Simulation summary

When C8H5ClN4 in P-1 (external pressure of 4.5 GPa) is calculated with rVV10, the reciprocal of the direction-averaged inverse hole effective mass is 1.215 m0. When ScPb2NbO6 in Amm2 is calculated with DFT-r2SCAN, the reciprocal of the direction-averaged inverse hole effective mass is 0.622 m0. When C6H6In2F2S4 in P-1 (at 1 GPa) is calculated with r2SCAN+D3(BJ) (remark: doubtful), the reciprocal of the direction-averaged inverse hole effective mass is 3.393 m0. We ran r2SCAN+D3(BJ) on C14H12Cl6Si2 in P-1 (external pressure of 1.5 GPa) (remark: doubtful) and found that its reciprocal of the direction-averaged inverse hole effective mass is 2.546 m0.